Simulation summary

| Formula | System | Theory | Remark | Result |
|---|---|---|---|---|
| atomic boron incorporated interstitially just below the (101̄0)-oriented Ru surface | 1.4 B atoms/nm², most stable site 2.15 to 4.3 Å deep | rev-vdW-DF2 | - | max. host atom displacement 0.19 Å; energy cost of distorting the host lattice 0.90 eV |
| TS geometry for migration of atomic fluorine into the ScSi(010) surface terminated by Sc | axes c < a < b, 1.7 F atoms/nm², between its most stable site up to 2.15 Å deep and that 2.15 to 4.3 Å deep | rev-vdW-DF2 | - | max. host atom displacement 0.57 Å; energy cost of distorting the host lattice 1.33 eV |
| interstitial H in the subsurface region of the Si-terminated h-MoSi₂(101̄1) surface | the most weakly bound atom of an adsorbed layer of 9.8 H atoms/nm² (7 per cell), with the others left on the surface, most stable site 2.15 to 4.3 Å deep | rev-vdW-DF2 | - | largest H-induced displacement of a host atom (all H atoms in the cell combined) 0.28 Å; substrate deformation energy per supercell caused by all its H atoms 1.13 eV |
| transition state for diffusion of B into the Al-terminated θ-CuAl2(001) surface | 1.4 B atoms/nm², between its most stable site up to 2.15 Å deep and that 2.15 to 5 Å deep | rev-vdW-DF2 | - | max. host atom displacement 0.55 Å; energy cost of distorting the host lattice 0.90 eV |
| oxygen interstitial in the subsurface region of NiAl(100) (Al-terminated) | 1.5 O atoms/nm², most stable site up to 2.15 Å deep | rev-vdW-DF2 | - | max. host atom displacement 0.83 Å; energy cost of distorting the host lattice 1.14 eV |
| atomic Cl on the Al-terminated γ-TiAl(110) surface | indices of the four-atom cell, 1.5 Cl atoms/nm², most stable site | rev-vdW-DF2 | - | max. host atom displacement 0.08 Å; energy cost of distorting the host lattice 0.06 eV |
| S in a subsurface interstitial site of stepped Ir(211) | 1.4 S atoms/nm², most stable site up to 2.15 Å deep | rev-vdW-DF2 | a host atom moved far off its site | max. host atom displacement 1.29 Å; energy cost of distorting the host lattice 3.90 eV |
| transition state for diffusion of Si into the N-terminated ε-TaN(10-11) surface | 1.2 Si atoms/nm², between its most stable site on the surface and that 2.15 to 4.3 Å deep | rev-vdW-DF2 | the saddle leads to a state with a displaced host atom | max. host atom displacement 1.91 Å; energy cost of distorting the host lattice 7.73 eV |
| transition state for diffusion of B into the TiN(100) surface | 1.4 B atoms/nm², between its most stable site on the surface and that up to 2.15 Å deep | rev-vdW-DF2 | magnetic, but relaxed without spin; the highest saddle may be that of a move along the surface; the saddle leads to a state with a displaced host atom | max. host atom displacement 1.23 Å; energy cost of distorting the host lattice 4.61 eV |
| transition state of fluorine in-diffusion at the Co–Si-terminated CoSi(100) surface | the most weakly bound atom of an adsorbed layer of 5.1 F atoms/nm² (4 per cell), with the others left on the surface, between its most stable site up to 2.15 Å deep and that 2.15 to 4.3 Å deep | rev-vdW-DF2 | the saddle leads to a state with a displaced host atom | largest F-induced displacement of a host atom (all F atoms in the cell combined) 1.16 Å; substrate deformation energy per supercell caused by all its F atoms 3.20 eV |
| TiSi₂(131) (C54 structure) with mixed Si/Ti termination and subsurface interstitial N | axes a < b < c, 1.4 N atoms/nm², most stable site up to 2.15 Å deep | rev-vdW-DF2 | - | max. host atom displacement 0.93 Å; energy cost of distorting the host lattice 1.22 eV |
| subsurface interstitial O under the Rh(111) surface | the most weakly bound atom of an adsorbed layer of 14.2 O atoms/nm² (8 per cell), with the others left on the surface, most stable site 2.15 to 4.3 Å deep | rev-vdW-DF2 | - | largest O-induced displacement of a host atom (all O atoms in the cell combined) 0.35 Å; substrate deformation energy per supercell caused by all its O atoms 2.44 eV |
| transition state of nitrogen in-diffusion at the Si–Ti-terminated TiSi(210) surface | axes b < c < a, the most weakly bound atom of an adsorbed layer of 10.3 N atoms/nm² (10 per cell), with the others left on the surface, between its most stable site on the surface and that up to 2.15 Å deep | rev-vdW-DF2 | the layer reconstructs the surface, and other reconstructions may be lower | largest N-induced displacement of a host atom (all N atoms in the cell combined) 2.22 Å; substrate deformation energy per supercell caused by all its N atoms 8.80 eV |